Simulation summary

compound, method, remark, thermochemical threshold energy at 0 K [eV]
the gas-phase dissociative ionization e⁻ + SiMe3Cl → SiMe2Cl + CH3⁺ + 2 e⁻, r2SCAN-D4//ωB97X-D3(BJ), not checked against measurements, 13.79
"e + MoClBr3 → Br + MoClBr2+ + 2e (dissociative ionization, gas phase)", B2GP-PLYP-D3(BJ)//ωB97X-D3(BJ), not checked against measurements, 11.61